With r²SCAN+rVV10, we obtain for a surface Cu atom (bonded to 2 Cl and 8 Cu; 1.7 Å below the surface's top heavy atom; one of 16 alike) of Cu(100), with half a layer of Cl in fourfold hollows (c(2×2)) a bond length Cu-Cl of 2.43 Å and a bond length Cu-Cu of 2.52 Å.